Computed values

GeSi3 [P-4m2], Ni on Si's site, an ordered alloy, on the 1c site with 4 Si neighbours at a mean 2.36 Å by G₀W₀@r²SCAN + r²SCAN relaxation energies (remark: less sure for a partly filled d or f shell; not converged with the cell's size; not checked against measurements) -> transition level above valence band (0/-1) 0.56 eV
4H-CSi [P6₃mc], palladium-for-silicon substitution (Pd_Si), on the hexagonal site of Si, net spin 1 μB at charge +1 and 2 μB at charge 0 by HISS (remark: this method missed its lab check) -> transition level above valence band (+1/0) 1.10 eV, transition level below conduction band (+1/0) 2.58 eV
zinc-blende BN, interstitial ruthenium (Ruᵢ) by r²SCAN with HSE06 band edges (remark: a lower state may be missing; not converged with the cell's size; less sure for a partly filled d or f shell; the host's gap may be too narrow) -> transition level above valence band (0/-1) 4.92 eV, transition level below conduction band (0/-1) 0.87 eV, transition level above valence band (-1/-2) 5.42 eV, transition level below conduction band (-1/-2) 0.37 eV
wurtzite GaN [P63mc], interstitial Pt by r²SCAN with HSE06 band edges (remark: a lower state may be missing; spin-orbit coupling matters here, and is left out; less sure for a partly filled d or f shell; the host's gap may be too narrow) -> transition level above valence band (+2/+1) 0.77 eV, transition level below conduction band (+2/+1) 2.45 eV, transition level above valence band (+1/0) 1.56 eV, transition level below conduction band (+1/0) 1.65 eV